Formula & System & Theory & Remark & Spin splitting of the valence band edge (minority minus majority) [eV] \\
\hline
In$_{2}$O$_{3}$ (space group Ia-3) with 6.25% of the In atoms replaced by Pb (1.9×10²¹ cm⁻³) & neutral impurity under periodic boundary conditions, site surrounded by 6 O, site-symmetry group 2, cell held at the undoped r2SCAN lattice, without spin-orbit coupling & HSE06 on r²SCAN geometries & not checked against measurements; another form is close in energy, and other methods may prefer it; unreliable, as the coarse k-mesh may polarize the carriers falsely; its carriers are neither clearly free nor bound & 0.054 \\